Calculated properties

Mg3Pt2PdGa3 (P-62m) / PET-MAD-S 1.6 (machine-learned potential) / K_0 103 GPa
Sn3Ge3S3TeSe2 (Cm) / PET-MAD-S 1.6 (machine-learned potential) / K_0 27 GPa
ordered AlAs0.25P0.75 (P3m1) / LDA / K_0 86 GPa
WTaNbAl9 (Fmm2) / GGA-PBEsol / K_0 142 GPa
BaSe2O6 (R3) / SevenNet-0+D3(BJ) (machine-learned potential) / K_0 9 GPa
ordered Sn0.5Ge0.25Si0.25 (P-4m2) / LDA / K_0 59 GPa
BaYPt2 (P4/mmm) / PET-MAD-S 1.6 (machine-learned potential) / K_0 67 GPa
CsRbCdZnF6 (F-43m) / GAM / K_0 60 GPa